DFT results

formula & symmetry & method & result \\
\hline
Ce1 La2 Rb3 Te6 & C2/m & r2SCAN+rVV10 & dNN(Ce–Te) 3.22 Å; dNN(La–Te) 3.24 Å; dNN(Rb–Te) 3.65 Å \\
Au2 In2 La1 & P4/nmm & r²SCAN & hyperbolic spectral bandwidth Δ(ħω) 0.00 eV; mean interband ε″ (800–2500 nm) 28 \\